According to vdW-DF3-opt2, niobium ditelluride [P6_3/mmc] (-1% (0001) biaxial strain) has a computed band gap of 0.00 eV. When unstrained NbTe2 (C2/m) is measured, the band gap is 0 eV (a metal, no gap).

According to PBEsol, Ag3Sb2 [Ibam] (remark: without LO-TO splitting) has a highest optical phonon frequency at Γ of 181 cm⁻¹.

At the Stillinger-Weber (force field) level, Zn4Cd2S5Te [P3] (-1.5% (0001) biaxial strain) shows a ΔE vs. the undeformed cell of 5.137 meV per atom and a mean in-plane normal stress in the tension-positive convention of -2.474 GPa.

At the LDA level, Ag3Cs2I2Br3 [C2/m] shows a formation enthalpy of -1.19 eV/atom.

According to r²SCAN+SOC, Hf4Ru5Zn [P4/mmm] (at 15 GPa) has a near-Fermi-level density of states (DOS, window half-width ≈ 0.2 eV) of 0.312 states/eV per atom.

At the PBEsol level, Ni2NbGe2 [I4/mmm] shows a minimum optical phonon frequency ω_min at the Γ point (imaginary modes negative) of 129.7 cm⁻¹.

According to MACE-MPA-0+D3(BJ) (machine-learned potential), NbCrCa2O6 [C2/m] has a bulk elastic modulus of 174 GPa.

At the LDA level, CoMn2Ge [F-43m] (at 16 GPa) shows a volume of 10.3 Å^3/atom.

At the vdW-DF3-opt1 level, BiIn2SbTe6 [Cm] (remark: doubtful: it includes the strain energy of another functional's geometry) shows a formation enthalpy of -0.21 eV/atom.

According to PBEsol, Hf4CO [Pmmm] has a formation enthalpy of -1.24 eV/atom.

According to PBEsol+DMFT, Co3Ru6Mo [P3m1] has a largest long-lived d-shell local moment in the paramagnetic state of 0.789 μB, a largest instantaneous d-shell magnetic moment of 1.763 μB and a quasiparticle mass renormalisation of 1.756.

At the r²SCAN level, SnHg3Se2Te2 [P4/mmm] shows a volume of 26.9 Å^3/atom.

At the mBJ level, MgGa2SnN4 [Pmm2] (remark: doubtful) shows a direction-averaged hole mass mh (harmonic mean) of 1.428 mₑ.

At the r²SCAN level, SnPd4Ag [F-43m] shows a near-Fermi-level density of states (DOS, window half-width ≈ 0.2 eV) of 0.546 states/eV per atom, a VRH shear modulus G of 28.92 GPa, a Hill-averaged Young's modulus of 80.92 GPa, a c11 of 160.4 GPa, a c12 of 120.4 GPa and a c44 of 37.06 GPa.

At the SOGGA11 level, β-molybdenum disilicide [P6_222] (uniaxial [0001] strain of +3%, laterally clamped) (remark: doubtful: the gap is so narrow that the bands may be crossed or inverted) shows a computed direct band gap of 0.594 eV.

According to HSE06+D3(BJ), C10H18Br2N4O2Sn [P-1] has a me* of 1.99 mₑ.